Simulation summary

amorphous SiO2 with 4.1 OH per nm², MoCl5 adsorbed on a full inhibitor layer of pivalic acid (bound by tBuCOOH + OH* → C5H9O2* + H2O; 2.8 per nm²), 1.45 nm² cell
functional: optB88-vdW//r2SCAN+rVV10
remark: not checked against measurements; one patch of a glass that a learned potential made; the slab has a lower form
adsorption energy for molecular (undissociated) adsorption, negative if favorable: -1.11 eV